r²SCAN+U and HSE06 predicts that SrCo(AsO4)(OH) [No. 19] has a frequency of the strongest IR mode of 3514 cm⁻¹, an integrated intensity of the strongest infrared absorption band of 1060 km/mol, an infrared intensity sum of 5385 km/mol and a highest longitudinal-optic (LO) polar mode frequency of 3537 cm⁻¹.

HSE06 + spin-orbit coupling predicts that mobile electrons in Ba2SnOF6 [No. 9] has a Seebeck coefficient α for a doping density of 1e+18/cm³ at 600 K of -532 uV/K, a Seebeck coefficient α for a doping density of 1e+19/cm³ at 600 K of -335 uV/K, a Seebeck coefficient α for a doping density of 1e+20/cm³ at 600 K of -154 uV/K and a Seebeck coefficient α for a doping density of 1e+21/cm³ at 600 K of -46 uV/K.

r2SCAN predicts that BiGaO3 [No. 26] (remark: signs depend on the cell's orientation) has a lattice contribution to the linear electro-optic coefficient r51 of 12.5 pm/V, a lattice contribution to the linear electro-optic coefficient r33 of 7.55 pm/V, a lattice contribution to the linear electro-optic coefficient r42 of 1.84 pm/V, a lattice contribution to the linear electro-optic coefficient r23 of 1.18 pm/V and a lattice contribution to the linear electro-optic coefficient r13 of 1.74 pm/V.

r2SCAN predicts that CaNiCu2 [No. 166] has a Tc using a Morel–Anderson pseudopotential μ* of 0.10 of 0.00 K and a Tc using a Morel–Anderson pseudopotential μ* of 0.16 of 0.00 K.